near-interface O vacancy in Al<sub>2</sub>O<sub>3</sub>/Si(001) (lower Si(001) face, interface 2 with a-Al<sub>2</sub>O<sub>3</sub>, site 2.3 Å into the Al<sub>2</sub>O<sub>3</sub>, bonded to 3 Al) was studied in hybrid DFT (HSE06) (remark: one site in one model), where its total spin magnetization in charge state 0 equals 0.00 μ_B and its closest Al–Al distance across the vacancy at charge 0 equals 2.57 Å.

Within r²SCAN+rVV10, polar orthorhombic Hf<sub>0.75</sub>Zr<sub>0.25</sub>O<sub>2</sub> (space group 29) with a cation-site Ti fraction of 3.12% (stress-free, Hf<sub>23</sub>Zr<sub>8</sub>TiO<sub>64</sub> SQS supercell, one configuration) (remark: not checked against measurements) is found to have a calculated band-gap energy (counting any defect levels) of 3.38 eV.

adsorbed N<sub>2</sub>O → adsorbed NO + adsorbed N on Ru(0001) bearing 3.1 Me-amd ligands per nm² (1.59 nm² cell, Me-amd: N,N'-dimethylacetamidinate) was studied in optB88-vdW//rev-vdW-DF2 (remark: the same calculation in rev-vdW-DF2 missed its lab check on clean surfaces' barriers; the layer rearranges into a higher form than its reference, and a lower one may exist), where its activation barrier for the back reaction starting from separately adsorbed products equals 2.42 eV.

the gas-phase dissociative ionization e⁻ + TeCl(NEt2) → Te(NEt2) + Cl⁺ + 2 e⁻ was studied in CCSD(T)//ωB97X-D3(BJ) (remark: not checked against measurements), where its reaction threshold energy from thermochemistry at 0 K equals 15.62 eV.

Within ωB97X-D3(BJ), the post-reaction complex of the ligand exchange MoBr<sub>4</sub> + Al(CH<sub>3</sub>)<sub>3</sub> → Mo(CH<sub>3</sub>)Br<sub>3</sub> + Al(CH<sub>3</sub>)<sub>2</sub>Br in the gas phase (total spin 1) is found to have a Mo-Br bond length (bond that breaks during the reaction) of 2.66 Å, a Mayer bond index of the Mo-Br bond that the reaction cleaves of 0.59, an Al-C bond length (bond that breaks during the reaction) of 4.17 Å, a Mayer bond index of the Al-C bond that the reaction cleaves of 0.00, a r(Mo–C) for the bond made in the reaction of 2.06 Å and a MBO(Mo–C) for the bond formed during the reaction of 1.20.

the reaction HCOOH* → COOH* + H* on Rh(111) precovered with 9.9 F per nm² (1.01 nm² cell) was studied in r²SCAN+rVV10//rev-vdW-DF2 (remark: not checked against measurements; the slab's lower magnetic state isn't used), where its energy change of the surface reaction, each species adsorbed on its own equals 0.26 eV.

Within optB88-vdW//rev-vdW-DF2, the reaction Ni(Me-amd)2* → Ni(CH3NC(CH3)NCH2)(Me-amd)* + H* on Al/Ni-terminated NiAl(110) precovered with 21.9 Ni per nm² (1.64 nm² cell, Me-amd: N,N'-dimethylacetamidinate) (remark: the same calculation in rev-vdW-DF2 missed its lab check on clean surfaces' barriers; the program warned about an electronic state; the clean surface was searched harder than the layer; it binds differently on the clean surface) is found to have a change in apparent activation energy relative to the clean surface, both measured from the gas phase of -1.07 eV.

A surface O atom (bonded to Al, and to B of the adsorbate; 0.1 Å below the adsorbate-free surface's top heavy atom) beside intact adsorbed BCl3 on AlN(10-10) with one OH on each surface Al atom and one H on each surface N atom (adsorbate coverage of 1.08 per nm²) was studied in r²SCAN on r²SCAN+rVV10 geometries (remark: the surface is metastable, as it has a lower form; a bond of the surface opens), where its O Bader charge (ground state) equals -1.64 e and its q<sub>Bader</sub>(O) with the core hole (hole charge included) equals -0.94 e.